DFT results

bare amorphous HfO₂ surface, reaction MoO2Cl2 → MoO2Cl* + Cl* at a full inhibitor layer of aniline (bound by aniline → C6H6N* + H*; 1.7 per nm²), less one molecule per cell,, 1.19 nm² cell / r²SCAN+rVV10 (remark: not checked against measurements; one patch of a glass that a learned potential made; the reference layer relaxed to a lower form) / reaction energy (from the separated reactants to the adsorbed products) -2.93 eV
(2×1)-O/Mo(110) with 1/2 ML of O at 3-fold sites, reaction Ru(EtCp)2 → C14H17Ru* + H* (by C-H scission, on the surface's metal atoms; Ru(EtCp)2 = bis(ethylcyclopentadienyl)ruthenium) at a full inhibitor layer of butanethiol (bound by BuSH → C4H9S* + ½ H2; 5.0 per nm²), 1.82 nm² cell, gas at 10 Pa / transition-state theory on optB88-vdW//r²SCAN+rVV10 (remark: not checked against measurements; a structure isn't fully relaxed; from a constrained structure, not a true saddle; with estimated vibrations) / log10 of the rate constant of the reaction from the adsorbed state in s⁻¹ (250 °C) -25.4